r²SCAN+rVV10 run on cubic SrNbO3 finished: formation energy from the elements = -3.2 eV/atom
r²SCAN+rVV10 run on Bi2Sn2Se5 (P2_1/m) finished: volumetric mass density = 6.91 g/cc, energy relative to competing phases = 31 meV per atom, crystal binding energy relative to isolated atoms = 3.26 eV/atom; vs observed: Bi2Sn2Se5 (orthorhombic): density = 6.7046 g/cm³ (calculated from X-ray cell)
HSE06 run on As2Te2S (R-3m) finished: calculated band gap E_g = 1.0 eV
r2SCAN run on LuAl(BO3)2 (R-3) finished: net spin moment = 0.0 μB/atom
the study of doping limits (r²SCAN+rVV10, against HSE06's band edges) run on NaAlSiTeSe2S (P1) finished: p-type pinning energy relative to the VBM = 1.09 eV, E_CBM − E_pin for n-type doping = 1.10 eV, doping limit (lesser of n-type and p-type) = 1.09 eV
r²SCAN+rVV10 run on Pb2PtSn3O12 (Cmmm), (100)-oriented surface finished: specific surface energy = 1.4 J/m²
r²SCAN+U run on Bi2NiO6 (P312) finished: volumetric mass density = 8.16 g/cc, energy relative to competing phases = 92 meV per atom
r2SCAN run on Li13W15N28 (R3) (remark: the magnetic order is undecided) finished: net spin moment = 0.0 μB/atom
r²SCAN, against HSE06's band edges run on SiB2O5 (P212121), interstitial Cu finished: donor transition level below the conduction band minimum = 2.10 eV, acceptor ionization energy = 6.75 eV, deepest defect level measured from the nearest band edge = 2.10 eV
an optimally tuned hybrid (PBE-based) run on Na2ZnH2Te (Pnma) finished: tuned short-range exact-exchange mixing parameter = 44.3 %, second central moment of the Wannier function used in the tuning procedure = 2.88 Å²
r2SCAN run on CuScNb7TcO21 (P1) finished: highest magnetic moment on any atom = 2.08 μB, μ_0M = 0.00 T, min(E_non-FM) − E_FM = -2 meV per magnetic atom
r²SCAN+rVV10 run on K2HgSe (Fm-3m) finished: calculated band gap E_g = 2.2 eV
r2SCAN run on Mn3Fe3As2P (P-62m) finished: G-modulus = 85 GPa, E-modulus = 217 GPa
r2SCAN run on NaPd3O4 (Pmmm) finished: formation energy from the elements = -0.9 eV/atom
r2SCAN run on HfCo2Si2 (I4/mmm), neutral Co vacancy defect finished: change in net spin moment caused by a single vacancy = 0.00 μB
r2SCAN run on Ba5BiMo4O8F21 (P1) finished: formation energy from the elements = -3.1 eV/atom
r2SCAN run on Cs2Ba2TiNb2O10 (Cmcm) finished: volumetric mass density = 5.83 g/cc, energy relative to competing phases = -1 meV per atom, crystal binding energy relative to isolated atoms = 6.03 eV/atom
r2SCAN run on PdAu2 (P-3m1), (01-11)-oriented surface finished: work function = 5.3 eV
r2SCAN run on WNiPd (Pmmn), (021) surface, no spin finished: specific surface energy = 2.5 J/m²
r2SCAN run on half-Heusler VCoSb finished: cell volume per atom = 16 Å3/atom
r2SCAN run on TaPtSi (Pnma) finished: net spin moment = 0.0 μB/atom
r2SCAN run on Nb6ZnC3Sb2 (Cmcm) finished: bulk modulus K = 178 GPa
r2SCAN run on Hf4Co7Sn4 (P-43m), elements: metals finished: lowest formation energy of an A_B + B_A antisite defect pair = 2.58 eV
r²SCAN+D4 run on Ta3S (P4/nmm) finished: net spin moment = 0.0 μB/atom